First-principles data

Formula; System; Method; Remark; Result
shorted capacitor of polar (Pca21) Hf0.5Zr0.5O2 (001) on Ti-ended TiN(111) and under Ta-ended TaN(111); 8 cation planes thick, ordered alloy, rock-salt TiN and rock-salt TaN strained to fit the film, abrupt single-domain model, polarization counted from cubic fluorite, polarized away from the top interface; r2SCAN+rVV10; "the same calculation in HSE06 missed its lab check; an electrode reconstructed; the film became distorted at an interface"; "E_C − E_F at the interface that the polarisation points away from 1.00 eV; electron SBH at the interface on the head side of the polarization vector 0.35 eV; hole injection barrier at the electrode from which the polarization points away 3.57 eV; hole Schottky barrier height with polarization pointing toward the interface 4.23 eV"
a shorted capacitor of polar (Pca21) ZrO2 (001) between Mo(110) electrodes; 8 cation planes thick, bcc Mo strained to fit the film, abrupt single-domain model, polarization counted from cubic fluorite, with 1 O removed for each outermost cation at its top interface, polarized away from the top interface; r2SCAN+rVV10; the same calculation in HSE06 missed its lab check; "E_C − E_F at the interface that the polarisation points away from 1.20 eV; electron SBH at the interface on the head side of the polarization vector 1.41 eV; hole injection barrier at the electrode from which the polarization points away 3.21 eV; hole Schottky barrier height with polarization pointing toward the interface 3.01 eV"
MFM capacitor at 0 V (ferroelectric: Pca21 Hf₀.₅Zr₀.₅O₂ (111), both electrodes: Ir (111)); 6 cation planes thick, ordered alloy, fcc Ir strained to fit the film, abrupt single-domain model, polarization counted from cubic fluorite, with 1/2 O added for each outermost cation at its top interface, polarized away from the top interface; LDA on r2SCAN+rVV10 geometries; the same calculation in HSE06 missed its lab check; "E_C − E_F at the interface that the polarisation points away from 2.46 eV; electron SBH at the interface on the head side of the polarization vector 1.93 eV; hole injection barrier at the electrode from which the polarization points away 1.48 eV; hole Schottky barrier height with polarization pointing toward the interface 2.01 eV"
short-circuited TiN(111)/Hf₀.₅Zr₀.₅O₂(001)/TiN(111) capacitor with a polar Pca2_1 film and Ti-terminated electrodes; 8 cation planes thick, ordered alloy, rock-salt TiN strained to fit the film, abrupt single-domain model, polarization counted from cubic fluorite, with 1/2 O removed and 1/2 F added for each outermost cation at its top interface, polarized toward the top interface; RPBE on r2SCAN+rVV10 geometries; the same calculation in HSE06 missed its lab check; "E_C − E_F at the interface that the polarisation points away from 0.80 eV; electron SBH at the interface on the head side of the polarization vector 0.69 eV; hole injection barrier at the electrode from which the polarization points away 3.36 eV; hole Schottky barrier height with polarization pointing toward the interface 3.47 eV"
ferroelectric Pca2_1 HfO₂(111) film sandwiched between Ru(0001) electrodes under short-circuit conditions; 6 cation planes thick, hcp Ru strained to fit the film, abrupt single-domain model, polarization counted from cubic fluorite, with 1/2 O removed and 1/2 F added for each outermost cation at its top interface, polarized away from the top interface; PBEsol on r2SCAN+rVV10 geometries; the same calculation in HSE06 missed its lab check; "E_C − E_F at the interface that the polarisation points away from 1.60 eV; electron SBH at the interface on the head side of the polarization vector 2.04 eV; hole injection barrier at the electrode from which the polarization points away 2.77 eV; hole Schottky barrier height with polarization pointing toward the interface 2.33 eV"
shorted capacitor of tetragonal (P42/nmc) HfO2 (100) between O-ended RuO2(100) electrodes; 8 cation planes thick, clamped to the polar phase's lattice, pseudocubic indices, fourfold axis in the plane along the polar phase's long axis, rutile RuO2 strained to fit the film, abrupt single-domain model; LDA on r2SCAN+rVV10 geometries; "the same calculation in HSE06 missed its lab check; the film's middle turned polar; an electrode reconstructed"; "Schottky barrier for electrons, averaged over the two electrodes 2.54 eV; Φ_Bp (mean of top and bottom interfaces) 1.71 eV"
ferroelectric orthorhombic (Pca2_1) Hf₀.₅Zr₀.₅O₂(001) sandwiched between RuAl(110) electrodes under short-circuit conditions; 8 cation planes thick, ordered alloy, CsCl-type RuAl strained to fit the film, abrupt single-domain model, polarization counted from cubic fluorite, with 1 O removed for each outermost cation at its top interface, polarized toward the top interface; PBEsol on r2SCAN+rVV10 geometries; "the same calculation in HSE06 missed its lab check; a band edge may be pinned at the Fermi level"; "E_C − E_F at the interface that the polarisation points away from 1.20 eV; electron SBH at the interface on the head side of the polarization vector 0.27 eV; hole injection barrier at the electrode from which the polarization points away 2.80 eV; hole Schottky barrier height with polarization pointing toward the interface 3.73 eV"
short-circuited Zr(0001)/wurtzite Zn₀.₆₇Mg₀.₃₃O(0001)/Zr(0001) capacitor; 8 cation layers thick, ordered alloy with zigzag minority-cation chains, hcp Zr strained to match the film, single domain; PBEsol with a finer k-mesh on r2SCAN+rVV10 geometries; "the same calculation in HSE06 missed its lab check; an interface reacted; carriers spilled into the film in r2SCAN+rVV10, so barriers and fields reflect a pinned band edge, not the interface"; "E_C − E_F at the interface that the polarisation points away from -0.86 eV; electron SBH at the interface on the head side of the polarization vector -0.14 eV; hole injection barrier at the electrode from which the polarization points away 2.47 eV; hole Schottky barrier height with polarization pointing toward the interface 1.75 eV"
a shorted capacitor of wurtzite Al0.67Sc0.33N (0001) between Ti-ended TiN(111) electrodes; 8 cation planes thick, ordered alloy with zigzag chains of the rarer cation, rock-salt TiN strained to fit the film, abrupt single-domain model, with Ru in place of the metal of the electrode's first plane at its top interface, polarized away from the top interface; RPBE on r2SCAN+rVV10 geometries; "the same calculation in HSE06 missed its lab check; the electrode is strained by up to 5.6%; an electrode reconstructed"; "E_C − E_F at the interface that the polarisation points away from 1.51 eV; electron SBH at the interface on the head side of the polarization vector 1.48 eV; hole injection barrier at the electrode from which the polarization points away 1.47 eV; hole Schottky barrier height with polarization pointing toward the interface 1.50 eV"
a shorted capacitor of polar (Pca21) ZrO2 (001) between Ti-ended TiN(111) electrodes; 8 cation planes thick, rock-salt TiN strained to fit the film, abrupt single-domain model, polarization counted from cubic fluorite, with 1 O added for each outermost cation at its top interface, polarized toward the top interface; spin-polarized r2SCAN+rVV10 on geometries relaxed without spin; the same calculation in HSE06 missed its lab check; "E_C − E_F at the interface that the polarisation points away from 0.97 eV; electron SBH at the interface on the head side of the polarization vector 1.17 eV; hole injection barrier at the electrode from which the polarization points away 3.48 eV; hole Schottky barrier height with polarization pointing toward the interface 3.29 eV"
a shorted capacitor of tetragonal (P4mm) KNbO3 (001) between Ir(001) electrodes; 16 cation planes thick, ending in NbO2 below and KO above, fcc Ir strained to fit the film, abrupt single-domain model, polarized toward the top interface, reached by spontaneous reversal from the opposite polarity; RPBE on r2SCAN+rVV10 geometries; "the same calculation in HSE06 missed its lab check; sensitive to the k-mesh; a band edge is near the Fermi level in r2SCAN+rVV10, so carriers may spill into the film"; "E_C − E_F at the interface that the polarisation points away from 0.15 eV; electron SBH at the interface on the head side of the polarization vector -0.14 eV; hole injection barrier at the electrode from which the polarization points away 1.50 eV; hole Schottky barrier height with polarization pointing toward the interface 1.78 eV"
short-circuited TiN(111)/HfO₂(001)/TiN(111) capacitor with a polar Pca2_1 film and Ti-terminated electrodes; 8 cation planes thick, rock-salt TiN strained to fit the film, abrupt single-domain model, polarization counted from cubic fluorite, with 1 O removed for each outermost cation at its top interface, polarized away from the top interface; spin-polarized r2SCAN+rVV10 on geometries relaxed without spin; the same calculation in HSE06 missed its lab check; "E_C − E_F at the interface that the polarisation points away from 1.38 eV; electron SBH at the interface on the head side of the polarization vector 1.31 eV; hole injection barrier at the electrode from which the polarization points away 3.58 eV; hole Schottky barrier height with polarization pointing toward the interface 3.65 eV"
short-circuited MoN/wz-ZnO/MoN heterostructure (Mo-terminated electrodes, all layers (0001)-oriented); 8 cation planes thick, NiAs-type MoN strained to fit the film, single domain; PBEsol on r2SCAN+rVV10 geometries; "the same calculation in HSE06 missed its lab check; an interface reacted; a band edge is near the Fermi level in r2SCAN+rVV10, so carriers may spill into the film"; "E_C − E_F at the interface that the polarisation points away from -0.90 eV; electron SBH at the interface on the head side of the polarization vector -1.16 eV; hole injection barrier at the electrode from which the polarization points away 1.61 eV; hole Schottky barrier height with polarization pointing toward the interface 1.86 eV"
wurtzite Al₀.₆₇Sc₀.₃₃N(0001) film sandwiched between two Pt(111) electrodes under short-circuit boundary conditions; t = 8 cation planes, chain-ordered alloy with zigzag chains of the less abundant cation, fcc Pt lattice-matched to the film by strain, abrupt single-domain model, 1 ML Al replacing the outermost electrode plane at the top interface, P toward the top interface; PBEsol with a finer k-mesh on r2SCAN+rVV10 geometries; "the same calculation in HSE06 missed its lab check; an electrode reconstructed"; "E_C − E_F at the interface that the polarisation points away from 1.47 eV; electron SBH at the interface on the head side of the polarization vector 1.13 eV; hole injection barrier at the electrode from which the polarization points away 1.24 eV; hole Schottky barrier height with polarization pointing toward the interface 1.59 eV"
ferroelectric Pca2_1 HfO₂(001) film sandwiched between Mo(110) electrodes under short-circuit conditions; 8 cation planes thick, bcc Mo strained to fit the film, abrupt single-domain model, polarization counted from cubic fluorite, with 1 O added for each outermost cation at its top interface, polarized away from the top interface; r2SCAN+rVV10; the same calculation in HSE06 missed its lab check; "E_C − E_F at the interface that the polarisation points away from 2.33 eV; electron SBH at the interface on the head side of the polarization vector 2.31 eV; hole injection barrier at the electrode from which the polarization points away 2.63 eV; hole Schottky barrier height with polarization pointing toward the interface 2.64 eV"
a shorted capacitor of tetragonal (P4mm) PbTiO3 (001) between VN(001) electrodes; 16 cation planes thick, ending in TiO2 below and PbO above, rock-salt VN strained to fit the film, abrupt single-domain model, polarized away from the top interface; HSE06 band edges on the r2SCAN+rVV10 line-up; "this method missed its lab check; the electrode is strained by up to 5.3%; sensitive to the k-mesh; carriers spilled into the film in r2SCAN+rVV10, so barriers and fields reflect a pinned band edge, not the interface"; "E_C − E_F at the interface that the polarisation points away from 0.31 eV; electron SBH at the interface on the head side of the polarization vector 0.25 eV; hole injection barrier at the electrode from which the polarization points away 2.60 eV; hole Schottky barrier height with polarization pointing toward the interface 2.66 eV"
wurtzite Al₀.₆₇Sc₀.₃₃N(0001) film sandwiched between two Mo(110) electrodes under short-circuit boundary conditions; 8 cation planes thick, ordered alloy with zigzag chains of the rarer cation, bcc Mo strained to fit the film, abrupt single-domain model, with Ta in place of the metal of the electrode's first plane at its top interface, polarized away from the top interface; HSE06 band edges on the r2SCAN+rVV10 line-up; this method missed its lab check; "E_C − E_F at the interface that the polarisation points away from 1.09 eV; electron SBH at the interface on the head side of the polarization vector 1.81 eV; hole injection barrier at the electrode from which the polarization points away 3.19 eV; hole Schottky barrier height with polarization pointing toward the interface 2.47 eV"
short-circuited Au(001)/PbZr₀.₅Ti₀.₅O₃(001)/Au(001) capacitor with a tetragonal P4mm film; 16 cation planes thick, ending in (Zr,Ti)O2 below and PbO above, ordered alloy, fcc Au strained to fit the film, abrupt single-domain model, polarized toward the top interface; r2SCAN+rVV10; "the same calculation in HSE06 missed its lab check; sensitive to the k-mesh"; "E_C − E_F at the interface that the polarisation points away from 2.01 eV; electron SBH at the interface on the head side of the polarization vector 0.91 eV; hole injection barrier at the electrode from which the polarization points away 0.81 eV; hole Schottky barrier height with polarization pointing toward the interface 1.91 eV"
short-circuited capacitor of tetragonal P4mm BaTiO₃ (001) between a SrO-terminated SrRuO₃(001) bottom electrode and a Pt(001) top electrode; slab of 17 cation planes, TiO₂-terminated, cubic perovskite SrRuO₃ and fcc Pt strained to fit the film, sharp single-domain model, P directed toward the bottom interface; spin-polarized r2SCAN+rVV10 on geometries relaxed without spin; "the same calculation in HSE06 missed its lab check; sensitive to spin; a band edge is near the Fermi level in r2SCAN+rVV10, so carriers may spill into the film"; "E_C − E_F at the interface that the polarisation points away from 0.38 eV; electron SBH at the interface on the head side of the polarization vector 0.12 eV; hole injection barrier at the electrode from which the polarization points away 1.84 eV; hole Schottky barrier height with polarization pointing toward the interface 2.10 eV"
short-circuited TaN(111)/Hf₀.₅Zr₀.₅O₂(001)/TaN(111) capacitor with a polar Pca2_1 film and Ta-terminated electrodes; 8 cation planes across the film, ordered alloy, misfit taken up by straining the rock-salt TaN, abrupt single-domain approximation, P measured from cubic fluorite, 1/2 F inserted per terminal cation at the top interface, upward polarization; TASK on r2SCAN+rVV10 geometries; "the same calculation in HSE06 missed its lab check; an electrode reconstructed"; "E_C − E_F at the interface that the polarisation points away from 1.29 eV; electron SBH at the interface on the head side of the polarization vector 0.92 eV; hole injection barrier at the electrode from which the polarization points away 4.07 eV; hole Schottky barrier height with polarization pointing toward the interface 4.43 eV"
CoAl(110)/wz-ZnO(0001)/CoAl(110) stack in short circuit; 8 cation planes thick, CsCl-type CoAl strained to fit the film, single domain; PBEsol on r2SCAN+rVV10 geometries; "the same calculation in HSE06 missed its lab check; an interface reacted; carriers spilled into the film in r2SCAN+rVV10, so barriers and fields reflect a pinned band edge, not the interface"; "E_C − E_F at the interface that the polarisation points away from -1.03 eV; electron SBH at the interface on the head side of the polarization vector -0.05 eV; hole injection barrier at the electrode from which the polarization points away 1.73 eV; hole Schottky barrier height with polarization pointing toward the interface 0.75 eV"
short-circuited IrAl(001)/wz-Ga₀.₆₇Sc₀.₃₃N(0001)/IrAl(001) heterostructure with each electrode terminated by its Al plane; 8 cation monolayers, alloy ordered with zigzag chains of the minor cation, misfit taken up by straining the CsCl-type IrAl, atomically abrupt interfaces, no domain walls; RPBE on r2SCAN+rVV10 geometries; the same calculation in HSE06 missed its lab check; "E_C − E_F at the interface that the polarisation points away from 0.56 eV; electron SBH at the interface on the head side of the polarization vector 1.72 eV; hole injection barrier at the electrode from which the polarization points away 2.64 eV; hole Schottky barrier height with polarization pointing toward the interface 1.48 eV"
short-circuited Ru(0001)/wurtzite AlN(0001)/Ru(0001) capacitor; 8 cation planes thick, hcp Ru strained to fit the film, abrupt single-domain model, with 1 N added for each outermost cation at its top interface, polarized toward the top interface; LDA on r2SCAN+rVV10 geometries; the same calculation in HSE06 missed its lab check; "E_C − E_F at the interface that the polarisation points away from 2.71 eV; electron SBH at the interface on the head side of the polarization vector 2.82 eV; hole injection barrier at the electrode from which the polarization points away 1.61 eV; hole Schottky barrier height with polarization pointing toward the interface 1.50 eV"
short-circuited RuAl(001)/wz-Ga₀.₆₇Sc₀.₃₃N(0001)/RuAl(001) heterostructure with each electrode terminated by its Al plane; 8 cation monolayers, alloy ordered with zigzag chains of the minor cation, misfit taken up by straining the CsCl-type RuAl, atomically abrupt interfaces, no domain walls; PBEsol on r2SCAN+rVV10 geometries; the same calculation in HSE06 missed its lab check; "E_C − E_F at the interface that the polarisation points away from 0.98 eV; electron SBH at the interface on the head side of the polarization vector 0.79 eV; hole injection barrier at the electrode from which the polarization points away 2.06 eV; hole Schottky barrier height with polarization pointing toward the interface 2.25 eV"
short-circuited V(001)/KNbO₃(001)/V(001) capacitor with a tetragonal P4mm film; 17 cation planes thick, ending in KO, bcc V strained to fit the film, started as one domain, polarity named as it started; HSE06 band edges on the r2SCAN+rVV10 line-up; "this method missed its lab check; the electrode is strained by up to 5.8%; the film split into two opposed domains, so its polarization and field are only means; sensitive to the k-mesh; carriers spilled into the film in r2SCAN+rVV10, so barriers and fields reflect a pinned band edge, not the interface; rough, as the potential in the film isn't linear"; "E_C − E_F at the interface that the polarisation points away from -0.23 eV; electron SBH at the interface on the head side of the polarization vector -0.23 eV; hole injection barrier at the electrode from which the polarization points away 3.10 eV; hole Schottky barrier height with polarization pointing toward the interface 3.11 eV"
a shorted capacitor of tetragonal (P4mm) PbZr0.5Ti0.5O3 (001) between Ir-ended IrAl(001) electrodes; 17 cation planes thick, ending in PbO, ordered alloy, CsCl-type IrAl strained to fit the film, abrupt single-domain model; TASK on r2SCAN+rVV10 geometries; "the same calculation in HSE06 missed its lab check; the electrode is strained by up to 5.7%"; "E_C − E_F at the interface that the polarisation points away from 1.35 eV; electron SBH at the interface on the head side of the polarization vector 1.52 eV; hole injection barrier at the electrode from which the polarization points away 2.06 eV; hole Schottky barrier height with polarization pointing toward the interface 1.88 eV"
short-circuited HfN(111)/Hf₀.₅Zr₀.₅O₂(001)/HfN(111) capacitor with a polar Pca2_1 film and Hf-terminated electrodes; 8-cation-layer ordered-alloy film, NaCl-type HfN coherently strained to it, single domain, atomically abrupt interfaces, cubic fluorite as the polarization reference; PBEsol with a finer k-mesh on r2SCAN+rVV10 geometries; "the same calculation in HSE06 missed its lab check; the electrode is strained by up to 5.3%; the film became distorted at an interface"; electron SBH at the interface on the head side of the polarization vector 0.33 eV
short-circuited V(001)/PbZr₀.₅Ti₀.₅O₃(001)/V(001) capacitor with a tetragonal P4mm film; 17 cation planes thick, ending in (Zr,Ti)O2, ordered alloy, bcc V strained to fit the film, abrupt single-domain model; PBEsol on r2SCAN+rVV10 geometries; "the same calculation in HSE06 missed its lab check; the electrode is strained by up to 5.3%; carriers spilled into the film in r2SCAN+rVV10, so barriers and fields reflect a pinned band edge, not the interface; electrons in the film probably pin an interface's barrier"; "E_C − E_F at the interface that the polarisation points away from 0.05 eV; electron SBH at the interface on the head side of the polarization vector -0.18 eV; hole injection barrier at the electrode from which the polarization points away 2.34 eV; hole Schottky barrier height with polarization pointing toward the interface 2.57 eV"
TiC(110)/wz-AlN(0001)/TiC(110) stack in short circuit; B1-phase TiC strained in plane to the film's lattice parameters, 8 cation layers in the film, monodomain; LDA on r2SCAN+rVV10 geometries; "the same calculation in HSE06 missed its lab check; an electrode reconstructed; an interface reacted"; "E_C − E_F at the interface that the polarisation points away from 2.33 eV; electron SBH at the interface on the head side of the polarization vector 1.92 eV; hole injection barrier at the electrode from which the polarization points away 1.97 eV; hole Schottky barrier height with polarization pointing toward the interface 2.39 eV"
short-circuited Rh(001)/PbZr₀.₅Ti₀.₅O₃(001)/Rh(001) capacitor with a tetragonal P4mm film; 17 cation planes thick, terminated by PbO, ordered solid solution, fcc rhodium strained to fit the film, single domain; HSE06 band edges on the r2SCAN+rVV10 line-up; "this method missed its lab check; the electrode is strained by up to 6.0%; an interface reacted"; "E_C − E_F at the interface that the polarisation points away from 1.46 eV; electron SBH at the interface on the head side of the polarization vector 1.54 eV; hole injection barrier at the electrode from which the polarization points away 2.07 eV; hole Schottky barrier height with polarization pointing toward the interface 1.99 eV"
short-circuited Pt(001)/BaTiO₃(001)/Pt(001) capacitor with a tetragonal P4mm film; 17 cation monolayers, TiO₂ terminal planes, fcc Pt electrodes at the film's in-plane lattice, atomically sharp monodomain model, top-interface terminating cations all swapped for Al, P↑ (toward the top interface); RPBE on r2SCAN+rVV10 geometries; "the same calculation in HSE06 missed its lab check; carriers spilled into the film in r2SCAN+rVV10, so barriers and fields reflect a pinned band edge, not the interface"; "E_C − E_F at the interface that the polarisation points away from 0.27 eV; electron SBH at the interface on the head side of the polarization vector -0.24 eV; hole injection barrier at the electrode from which the polarization points away 1.63 eV; hole Schottky barrier height with polarization pointing toward the interface 2.14 eV"
short-circuited HfN(111)/wz-Ga₀.₆₇Sc₀.₃₃N(0001)/HfN(111) heterostructure with each electrode terminated by its Hf plane; monodomain film with 8 cation planes, chemically ordered with the minority cation in zigzag chains, lattice mismatch taken up by straining the rocksalt HfN; PBEsol with a finer k-mesh on r2SCAN+rVV10 geometries; "the same calculation in HSE06 missed its lab check; an interface reacted; sensitive to the k-mesh"; "E_C − E_F at the interface that the polarisation points away from 1.18 eV; electron SBH at the interface on the head side of the polarization vector 0.84 eV; hole injection barrier at the electrode from which the polarization points away 1.82 eV; hole Schottky barrier height with polarization pointing toward the interface 2.16 eV"